First-principles data

## decomposition of chemisorbed or physisorbed CH3NC(CH3)NCH2 to surface-bound CH3NC(CH3)NCH and H on Al/Co-terminated CoAl(110)
optB88-vdW//rev-vdW-DF2 results
remark: not checked against measurements
reaction energy with each species adsorbed separately: -0.35 eV

## substrate-free ZrO2 film with a thickness of 3 cation layers, cut parallel to the (111) plane of the polar Pca21 crystal, P ∥ c, 4 H2O(ads) per face, 46 Å² cell
r2SCAN+rVV10 results
remark: not checked against measurements
⟨q_Bader⟩ of cations in cation layer 1 (numbered from the surface that P points to): 2.68 e
⟨q_Bader⟩ of cations in cation layer 2 (numbered from the surface that P points to): 2.68 e
⟨q_Bader⟩ of cations in cation layer 3 (numbered from the surface that P points to): 2.69 e